DFT results

LAK run on MgMn6AlGa2As3 (space group P-6m2, hexagonal) (remark: doubtful: it includes the strain energy of another functional's geometry) finished: MgMn6Ga3As3–MgMn6Al3As3 mixing energy (P-6m2 endmembers as reference) = 3.833 meV/atom
GGA-PBEsol run on hcp gold (space group P63/mmc, hexagonal), substitutional indium atom, 1-in-36 replacement finished: unit-cell edge length a = 2.871 Å, c = 4.789 Å, ⟨d⟩ from the doped site to its 12 NNs = 2.898 Å, relative change in mean atomic volume = 0.344 %
PET-OMat-S (machine-learned potential) run on Pb4Si5Ge3 (space group P3m1, trigonal) finished: enthalpy of formation = 0.34 eV atom⁻¹
SCAN run on Ge3C (space group P3m1, trigonal), neutral interstitial hydrogen, supercell size: 36 atoms, chemical potential limit: Ge-rich (remark: doubtful: it includes the strain energy of another functional's geometry) finished: E_f = 0.13 eV
HSE06@PBE run on LaAsTe (space group Pnma, orthorhombic), (010)-oriented surface, 8.3 Å thick film finished: calculated energy band gap = 1.34 eV
GGA-PBEsol run on delafossite PdCoO2 (space group R-3m), neutral Pd vacancy, 28-atom cell, from the pure elements finished: E_f = 1.61 eV
r²SCAN run on Hf2Zr2C3N (space group R-3m), neutral O interstitial, 32-atom cell, from the pure elements finished: E_f = 0.90 eV
GGA-PBEsol run on MgZn2S3 (space group R3m, rhombohedral), copper incorporated on the zinc sublattice (site 1 of 2), 1-in-8 replacement finished: substitutional energy = 1.80 eV